Calculated properties

## SrRu₂Ge₂ (I4/mmm, No. 139)
r²SCAN results
net magnetization: 0.00 Bohr magnetons per atom

## SrIn₃ (P6₃/mmc, No. 194)
r²SCAN results
net magnetization: 0.00 Bohr magnetons per atom

## Ho₂Al₃Si₂ (C2/m, No. 12)
r²SCAN results
remark: 4f moments left out
net magnetization: 0.00 Bohr magnetons per atom

## Gd₂NBr₃ (P1̄, No. 2)
r²SCAN results
remark: the magnetic order is undecided
net magnetization: 0.00 Bohr magnetons per atom